Simulation summary

As measured, AlSb (F-43m) at ambient pressure has a smallest direct gap of 2.22 eV (300 K).
Q: What does DFT (PBEsol) give for zincblende aluminium antimonide (at 1 GPa)?
A: The computed direct gap E$_{g}$,dir is 1.602 eV.

Task: estimate the DFT (PBEsol) result for K$_{8}$TeSe$_{3}$ (No. 221).
Answer: V/N 39 Å³/atom

Q: What does PET-OMAD-S (machine-learned potential) give for Al$_{2}$SbP (No. 166)?
A: The V/N is 19 Å³/atom.

Q: What does DFT-LDA give for Pt$_{2}$Al$_{3}$ (No. 164)?
A: The electronic density of states near the Fermi level (within about 0.2 eV) is 0.170 states/eV per atom.

Task: estimate the DFT (PBEsol) result for K$_{3}$Na$_{5}$S$_{4}$ (No. 215).
Answer: electron band mass 0.31 m_0

Task: estimate the HSE06@PBE result for cristobalite-type boron orthophosphate (biaxially strained by -1.5% in the (100) plane).
Answer: computed E$_{g}$ 9.5 eV

Task: estimate the GW (G₀W₀@PBE) result for InAl$_{2}$N$_{3}$ (No. 156).
Answer: computed E$_{g}$ 2.2 eV

Task: estimate the PET-OMAD-S (machine-learned potential) result for TiMoN (No. 119).
Answer: bulk elastic modulus 221 GPa